orthorhombic MnFeB2 [Amm2, No. 38] by r2SCAN+DMFT at 600 K with a fixed double counting, paramagnetic, with an assumed rate for phonons => ρ(T = 600 K) calculated within DMFT 88 μΩ·cm
hexagonal Ca2Pd6P3 [P-62m, No. 189] by DFT (r2SCAN) => G-modulus 44 GPa, Young's modulus (Y) 117 GPa
Ti3Sn [Cmcm] by r2SCAN+rVV10 => formation energy per atom -0.35 eV/atom
CdGa4Sb4Se [Cm] by DFT (r2SCAN) => G-modulus 30 GPa, Young's modulus (Y) 75 GPa
orthorhombic K2PdAs2 [Cmcm, No. 63] by DFT (r2SCAN) => G-modulus 13 GPa, Young's modulus (Y) 32 GPa
triclinic Cs2Li2TiO4 [P-1, No. 2] by DFT (r2SCAN) => G-modulus 19 GPa, Young's modulus (Y) 49 GPa
tetragonal iron digermanide [I4/mcm, No. 140] by DFT (PBEsol) => highest spin polarisation of the phonon-limited conductivity along any direction 0.00 %, absolute value of the average spin polarisation of the phonon-limited current 0.00 %, phonon-limited resistivity along the most conductive direction at 300 K 37.96 μΩ·cm
orthorhombic CuMgInTe3 [C222_1, No. 20] by r2SCAN, of the electrons alone, at long wavelengths => real part of the refractive index 2.931, linear birefringence 0.177
monoclinic HfZr5N6 [C2/m, No. 12] by DFT (r2SCAN) => formation energy per atom -1.93 eV/atom
monoclinic Cr2VTe4 [C2/m, No. 12] by DFT (r2SCAN) => formation energy per atom -0.51 eV/atom
monoclinic niobium oxyphosphate [Cc, No. 9] by DFT (r2SCAN) => crystallographic density Dx 3.76 g cm⁻³, signed distance to the hull of all other phases (positive above) 11 meV per atom, crystal binding energy relative to isolated atoms 6.11 eV/atom
tetragonal strontium aluminum tantalate [P4/mmm, No. 123] by r2SCAN0 => high-frequency dielectric constant ε∞ 3.80, lowest zone-center optical phonon frequency 101 cm^-1, ω_max(Γ) with LO–TO splitting 848 cm^-1
rhombohedral Cs2Li2As [R-3m, No. 166] by r2SCAN, for the best-conducting or the mean polarisation => photon energy at which the imaginary part of the interband dielectric function reaches 1 (highest-conductivity polarization or polarization average) 0.87 eV, lowest plasmon energy for the most conductive or the average polarisation 0.83 eV
rhombohedral Ge2TeS [R-3m, No. 166], (10-14)-oriented surface by DFT (r2SCAN) => surface energy σ 0.04 J/m²
rhombohedral barium phosphate [R-3m, No. 166] by r2SCAN+rVV10 => crystallographic density Dx 5.31 g cm⁻³, signed distance to the hull of all other phases (positive above) -163 meV per atom, crystal binding energy relative to isolated atoms 6.03 eV/atom; vs measured: density = 5.25 g/cm³
orthorhombic Co3Be2B [Cmmm, No. 65] by DFT (r2SCAN) => formation energy per atom -0.22 eV/atom